Simulation summary

We ran r2SCAN on Mn₂TaAl (Fm3̄m) and found that its magnetization M is 1.15 μB/atom.
We ran HSE06 on Cs2Te3 (Cmc21) and found that its formation energy is -0.86 eV/atom.
When SrMg₂InGaN₄ (P4₂/m) is calculated with r2SCAN with the gap of HSE06, with independent particles, the film extinction coefficient at 193 nm is 1.21 and the refractive index n of the film at 193 nm is 2.11.
When ScTaC₂ (R3̄m) is calculated with G₀W₀@r2SCAN, the G0W0 quasiparticle lifetime of electrons 2 eV above the Fermi level is 16.5 fs, the mean free path for inelastic scattering of 2 eV electrons at the G0W0 level is 10.8 nm, the mean free path for inelastic scattering of 5 eV electrons at the G0W0 level is 1.5 nm, the G0W0 quasiparticle lifetime of holes 2 eV below the Fermi level is 9.2 fs and the hot-hole inelastic mean free path λ_h at 2 eV from one-shot GW is 4.7 nm.
When the Ti₄NbN₅ (310) surface (I4/m) is calculated with r2SCAN, the E_vac − E_F is 2.80 eV.
When YMo₂Si (Cmcm) is calculated with r2SCAN, the bulk modulus B is 119 GPa.
We ran Boltzmann equation in r2SCAN+U on PbBiMnO₄ (P4̄2₁c) and found that its coherence fraction κ_C/κ_L at 300 K (r2SCAN+U, BTE) is 42.10 % and its average frequency-normalised phonon broadening at 300 K from r2SCAN+U Boltzmann transport calculations is 5.07 %.
We ran r2SCAN+D4 on PtP₂ (R3̄m) and found that its calculated density is 8.28 g cm⁻³, its ΔE vs. competing phases is 282 meV/atom and its density of states at the Fermi energy is 0.10 per eV per atom. Experiment gives PtP2 (Pa-3) a density of 9.238 g/cm³ (300 K).